crystal & case & method & remark & result \\
\hline
aqueous cleavage of the As-O bond of As(OH)2-OAs(OH)2 (a cluster model of the native oxide of a III-V compound of As) by acid hydrolysis with H3O⁺ & explicit solvation by 3 further H2O, 1 mol dm⁻³ etchant, by an associative mechanism & ωB97M-V/SMD//B3LYP-D4 & this method missed its lab check; probably too high, as the hydronium must stay beside the bond & complexation free energy at 25 °C (reactant complex minus separated reactants) 13.8 kJ/mol; Gibbs free energy of the intermediate (adduct) relative to the separated reactants at 25 °C 57.8 kJ/mol; product-complex free energy at 25 °C, referenced to the free reactants 22.8 kJ/mol \\
aqueous reaction with reactants H$_2$O$_2$ and GeH$_2$(OH)(GeH$_3$) and products H$_2$O and GeH$_2$(OH)(OGeH$_3$) & 1 M undissociated species in pure water, implicit solvent only & DLPNO-CCSD(T)/CBS//B3LYP-D4 plus ωB97M-V/SMD solvation & checked against only a few measurements & Δ$_r$G(25 °C) -378.1 kJ/mol \\
amorphous HfO2 with 6.7 OH per nm² & reaction O-H* + RuCp2 → O-Ru(C5H5)* + CpH (RuCp2 = bis(cyclopentadienyl)ruthenium), 1.19 nm² cell & rev-vdW-DF2//r²SCAN+rVV10 & r2SCAN+rVV10 missed its lab check on barriers; one patch of a glass that a learned potential made & activation energy from the adsorbed state 2.01 eV; transition-state level, with the zero of energy at the separated reactants 1.12 eV \\
bixbyite indium oxide & O$_\text{i}$–O$_\text{i}$ center, charge +1, spin 1/2, about C1 symmetry, nucleus: O with 1 O at 1.33 Å and 2 In at 2.20 to 2.31 Å, part of the defect and with the most spin & HSE06 & - & isotropic hyperfine interaction with the oxygen-17 nucleus -50.0 MHz; ¹⁷O anisotropic HFCC A$_{aniso}$ (A∥ = A$_{iso}$ + 2A_aniso) -100 MHz; nuclear quadrupole coupling constant of ¹⁷O 14.5 MHz; electric field gradient asymmetry parameter 0.84; N↑ − N↓ in the atom's Voronoi cell 0.570 electrons; PAW-sphere s spin population of the atom 0.010 electrons \\